Calculated properties

Within hybrid DFT (HSE06), Si₂(CN₂)N₂ in Cmc2₁, orthorhombic is found to have a calculated smallest direct gap of 5.69 eV.